## Co/CoAl(110) adlayer system with atomic Co on the mixed Al/Co termination, slab cell with a surface area of 0.91 nm²
RPBE//rev-vdW-DF2 results
remark: not checked against measurements; lies above a mixture of thinner and denser layers in rev-vdW-DF2; may include the slab's own magnetism
average formation energy per adsorbate with respect to solid Co, 4.4 adsorbates/nm²: 0.69 eV
average formation energy per adsorbate with respect to solid Co, 11.0 adsorbates/nm²: 0.44 eV
average formation energy per adsorbate with respect to solid Co, 15.4 adsorbates/nm²: 0.28 eV

## gas-phase reaction NbF5 + H2 → NbHF4 + HF
ωB97M(2)//PBE0-D3(BJ) results
remark: not checked against measurements; the saddle lies below the separated products
ΔH‡ (298 K), one step, relative to separated reactants: 152.7 kJ/mol

## gaseous Te(SiMe3), name: (trimethylsilyl)tellurium
ωB97X-D3(BJ) results
stockholder (Hirshfeld) charge on Te: -0.09 e
Hirshfeld charge on the trimethylsilyl ligand: 0.09 e
spin population (Hirshfeld) of the tellurium atom: 0.93
Hirshfeld spin population on the trimethylsilyl ligand: 0.07

## yttrium-doped wurtzite GaN (8.33% of cation sites), (0001)-oriented film at 0% biaxial strain, single Ga44Y4N48 special quasirandom structure
GGA-PBEsol results
remark: not checked against measurements
lattice parameter a: 3.236 angstrom
unit-cell parameter c: 5.219 angstrom

## F-exchanged Si(100)-(2×1):H (one H per dimer atom) with 1.7 H per nm² converted to F, 1.18 nm² slab cell
r²SCAN+rVV10 results
number of broken back bonds per cell: 0.0

## the gas-phase abstraction SiH(CH3)3 + O → Si(CH3)3 + OH
PBE0-D3(BJ)//ωB97X-D3(BJ) results
remark: the same calculation in ωB97M-V missed its lab check on activation energies; a lower saddle may exist
transition-state enthalpy relative to the separated reactants at 298 K for the triplet pathway: -23.4 kJ/mol

## Si2N2O (Cmc21), Al on Si's site, net spin 1 μB at charge 0 and 0 μB at charge -1
HISS results
remark: such values missed their lab check
spectral width of the emission at T = 0 K (e⁻ capture, initial q = 0): 0.74 eV

## gaseous SiF2(OtBu), name: (tert-butoxo)difluorosilicon
ωB97M-V//ωB97X-D3(BJ) results
Si-centred 3s character of the orbital holding the additional electron in the structurally relaxed anion: 39 %
Si-centred 3p character of the orbital holding the additional electron in the structurally relaxed anion: 36 %
F-centred 2p character of the orbital holding the additional electron in the structurally relaxed anion: 13 %
root-mean-square orbital radius r_rms of the excess electron (relaxed anion): 1.7 angstrom

## reaction Ir(Cp)* + H* → Ir* + CpH* on Ir(211)
harmonic transition-state theory on optB88-vdW//rev-vdW-DF2 results
remark: the same calculation in rev-vdW-DF2 missed its lab check on barriers; the saddle is mainly another motion than the bond's breaking
log10 of the forward reaction rate per site in s⁻¹ at unit coverages and 200 °C: -4.4
log10 of the forward reaction rate per site in s⁻¹ at unit coverages and 300 °C: -1.5
log10 of the forward reaction rate per site in s⁻¹ at unit coverages and 400 °C: 0.6
log10 k_b (s⁻¹ per site, unit coverages) at 300 °C: 1.7

## gas-phase reaction HfCl3(NHiPr) → HfHCl3 + HN=CMe2
ωB97M-V//PBE0-D3(BJ) results
remark: not checked against measurements
ΔH_rxn at 298 K: 208.7 kJ/mol
free energy change ΔG for the reaction at 298 K, 1 bar: 157 kJ/mol
free energy change ΔG for the reaction at 500 K, 1 bar: 119 kJ/mol
free energy change ΔG for the reaction at 700 K, 1 bar: 82 kJ/mol

## rutile SnO2, Mo dopant on a Sn site, q = +2
GGA-PBEsol results
d_Mo–O (4 nearest O): 1.92 angstrom
stretching force constant between molybdenum and each of its 4 nearest oxygen atoms: 7.5 eV/Å²
Mo–O distance (5th to 6th nearest O atoms): 1.96 angstrom
k_stretch(Mo–O) for the 5th–6th nearest O: 4.7 eV/Å²

## rutile (TiO2), C dopant on an O site
r²SCAN results
nearest-neighbor C-O distance (charge state +6): 1.28 angstrom
distance of the C atom from the lattice site, charge +6: 2.20 angstrom

## loss of OH from Mg(OH)2 to give Mg(OH) in the gas phase
r²SCAN-D4//ωB97X-D3(BJ) results
remark: not checked against measurements
bond dissociation energy (BDE) at 0 K: 4.46 eV

## MoSe2 (2H polytype, P63/mmc) containing 5.0×10²⁰ Br atoms per cm³ on 1.56% of its Se lattice sites, layered bulk, neutral dopants in a periodic supercell, undoped r2SCAN+rVV10 lattice parameters, without SOC
r²SCAN on r²SCAN+rVV10 geometries results
remark: not checked against measurements
host-core-aligned shift of the valence band maximum (VBM) with doping: -0.019 eV
band-unfolding weight of the VBM state: 99 %
Br share of the VB edge: 0.1 %
conduction-band shift ΔE_c relative to the undoped crystal, aligned at the host cores: -0.083 eV
retained spectral weight at the conduction band minimum (CBM): 58 %
bromine character of the conduction band edge: 2.9 %

## a shorted capacitor of wurtzite AlN (0001) between NiAl(110) electrodes, 8 cation planes thick, CsCl-type NiAl strained to fit the film, abrupt single-domain model, at the interface that the polarization points toward
r²SCAN+rVV10 results
remark: not checked against measurements; the electrode is strained by up to 6.0%
interface distance d from the film's terminal cations to the electrode's first atomic layer: 2.45 angstrom
out-of-plane buckling of the electrode's atomic layer adjacent to the film: 0.40 angstrom
areal Bader charge density of the nearer half of the electrode: -5.67 e/nm²
mean N Bader charge (outermost N sites of the film): -2.40 e
maximum N–cation rumpling at the film's termination (positive for N outward): -0.60 angstrom

## corundum (Al2O3), Fe dopant on an Al site, charge 0, spin 5/2, about C3 symmetry, nucleus: Al with 6 O at 1.85 to 1.98 Å, 3.47 Å from the atom with the most spin, mean of 3 alike
r²SCAN on HSE06 geometries results
remark: the isotropic part lacks core polarization
a_iso(²⁷Al): 1.18 MHz
axial hyperfine coupling constant b of ²⁷Al with A∥ = a + 2b: 0.59 MHz

## a single Ag adatom on bare NiSi(010), in the setting Pnma, whose b is the shortest axis
transition-state theory on RPBE with r²SCAN+rVV10's prefactor results
remark: the same calculation in r2SCAN+rVV10 missed its lab check on barriers; the thin slab distorts; the surface is metastable, as it has a lower form
per-path rate constant for hopping in the direction with the second-lowest barrier at 25 °C: 190 s⁻¹
per-path rate constant for hopping in the direction with the second-lowest barrier at 100 °C: 21000 s⁻¹
per-path rate constant for hopping in the direction with the second-lowest barrier at 250 °C: 4.2e+06 s⁻¹
per-path rate constant for hopping in the direction with the second-lowest barrier at 400 °C: 8e+07 s⁻¹

## aqueous cleavage of the Si-O bond of Si(OH)2-O in the ring Si(OH)2O(Si(OH)2O)2 (a cluster model of strained SiO2) by HF with H3O⁺, reactants plus 3 explicit H2O, preformed etchant complex conc. 1 M, associative mechanism
PBE0-D3(BJ)/SMD//B3LYP-D4 results
remark: this method missed its lab check; in ωB97M-V/SMD it lies below a neighboring minimum, so is no barrier from that side
Gibbs free energy of the second transition state (H transfer) relative to the separated reactants at 25 °C: 35.6 kJ/mol

## cyclo[CH(SiH)CHCHCHCH] adsorbed on Si-terminated C49-TiSi2(021) (axes a < c < b)
optB88-vdW//rev-vdW-DF2 results
remark: the same calculation in rev-vdW-DF2 missed its lab check
formation energy relative to SiH4(g), CH4(g) and H2(g): 4.69 eV

## clean (111) surface of copper, reaction Ru(EtCp)2 → Ru(EtCp)* + EtCp* (Ru(EtCp)2 = bis(ethylcyclopentadienyl)ruthenium) at a full inhibitor layer of trichloro(propyl)silane (bound by Si(nPr)Cl3 → SiC3H7Cl2* + Cl*; 2.0 per nm²), less one molecule per cell,, 1.48 nm² periodic slab, gas held at 10 Pa
transition-state theory on rev-vdW-DF2//r²SCAN+rVV10 results
remark: not checked against measurements; an unconfirmed saddle; the inhibitors move aside, over an unknown barrier; with estimated vibrations
log10 of the forward rate constant from the adsorbed state (s⁻¹) at 250 °C: 3.0

## Ti5Si3 (P63/mcm), (0001) surface, outer planes as cut: Ti2/Ti3Si3/Ti2/Ti3Si3 at depths of 0.0/1.3/2.6/3.8 Å
RPBE//rev-vdW-DF2 results
remark: not checked against measurements
vacuum work function: 2.8 eV
experiment: Ti5Si3 (P63/mcm): work function 3.71 eV

## Pd_1 on Ta(110)
r²SCAN+rVV10 results
remark: this method missed its lab check on metal adatoms
E_ad, free-atom reference (negative for exothermic adsorption): -5.482 eV

## freestanding (101)-oriented Hf0.5Zr0.5O2 thin film 8 cation layers thick, cut from the ferroelectric orthorhombic Pca2_1 phase, polarization along c, Hf and Zr on alternating planes, (1×2) surface cell of 74 Å² with 3 extra F⁻ on the positive side and 3 F on O sites on the negative side
PBEsol on r²SCAN+rVV10 geometries results
remark: not checked against measurements
polymorph energy of the bulk from which the slab was cut, measured from the monoclinic (P21/c) bulk: 55.2 meV per cation
vacuum level difference between the polar faces (positive minus negative): 0.27 eV

## α-quartz GeO2 (#152), W dopant on a Ge site
r²SCAN with HSE06 band edges results
remark: such peaks were too low in GaN
free-to-bound emission peak (radiative hole capture, initial q = +1): 2.19 eV

## β-Ga2O3 (#12), Ba dopant on a Ga site, Wyckoff position 4i, 4-fold coordinated by O, average bond length 1.85 Å
r²SCAN results
nearest-neighbor Ba-O distance (charge state +2): 2.47 angstrom
distance of the Ba atom from the lattice site, charge +2: 1.11 angstrom
nearest-neighbor Ba-O distance (charge state 0): 2.31 angstrom
distance of the Ba atom from the lattice site, charge 0: 0.19 angstrom
nearest-neighbor Ba-O distance (charge state -1): 2.32 angstrom
distance of the Ba atom from the lattice site, charge -1: 0.20 angstrom

## zinc-blende GaP (F-43m)
HSE results
direction-independent on-site spring constant k of gallium: 11.3 eV/Å²

## ZrC (#225), mode I cleavage on (111), cleavage between adjacent Zr and C planes spaced 1.36 Å apart
RPBE on rescaled r²SCAN geometries results
remark: not checked against measurements; may depend on the slab's thickness
relaxed work of separation W_sep in the 1×1 surface cell (both surfaces combined): 7.89 J m-2

## H-elimination step cyclo[C(CH)CCCCHCH]* → cyclo[C(C)CCCCHCH]* + H* on an Ru(10-15) slab
optB88-vdW//rev-vdW-DF2 results
remark: the same calculation in rev-vdW-DF2 missed its lab check
intrinsic activation energy of the surface step, from the adsorbed reactant: 0.69 eV

## NHN* → NH* + N* on Mo(111)
optB88-vdW//rev-vdW-DF2 results
remark: not checked against measurements
surface reaction energy ΔE, each adsorbate in its own cell: -1.96 eV

## gas-phase reaction Al(EtCp)(CH3)2 → Al(cyclo[C(CH2)CHCHCHCH])(CH3)2 + CH3
rev-vdW-DF2//PBE0-D3(BJ) results
remark: not checked against measurements
Δ_rH(298 K): 290.6 kJ/mol

## gas-phase reaction Ca(acnac)2 → Ca(acnac) + acnac, acnac: 4-methylamino-3-penten-2-onato
a collision-limit estimate on CCSD(T)//PBE0-D3(BJ) results
remark: not checked against measurements
log10 of an upper bound on the high-pressure rate constant in s⁻¹ at 200 °C: -31.6
log10 of an upper bound on the high-pressure rate constant in s⁻¹ at 300 °C: -22.6
log10 of an upper bound on the high-pressure rate constant in s⁻¹ at 400 °C: -16.2

## cubic CaF2, fluorine–calcium divacancy (V_F–V_Ca), minimum-energy configuration at every charge state
r²SCAN results
remark: the supercell may bias an open shell's anisotropy; not checked against measurements
lowest eigenvalue of the elastic dipole tensor in charge state -2, with the Fermi level at the VBM (positive for lattice expansion): 9.1 eV
P_2 (principal elastic dipole components ordered P_1 ≤ P_2 ≤ P_3, positive = expansive), q = -2, E_F = E_VBM: 9.7 eV
largest elastic dipole eigenvalue at charge -2, Fermi energy at the valence-band maximum (positive if the lattice expands): 9.7 eV